DFT results

At the r2SCAN-L level, a neutral Mg-on-Y antisite in MgY2ScC (space group P4/mmm) (40-atom cell) shows a density of states within about 0.4 eV of the Fermi level of 0.861 states/eV per atom.
According to HSE06, a neutral Sn-on-Te antisite (site 2 of 2) in SnSTe (space group C2) (24-atom cell) (remark: doubtful: the average over energy may be far from the value at the Fermi level itself, and can even change the other way) has a density of states within about 0.4 eV of the Fermi level of 0.110 states/eV per atom.
According to HSE06, Al_In in titanium indium nitride (Ti2InN) (space group R-3m, no. 166) (1 in 7) has a density of states within about 0.4 eV of the Fermi level of 0.361 states/eV per atom.
According to r2SCAN+SOC, Li_Au (5-fold site) in barium gold copper arsenide (Ba2Au3CuAs4) (space group C222, no. 21) (1 in 9) has a density of states within about 0.4 eV of the Fermi level of 0.356 states/eV per atom.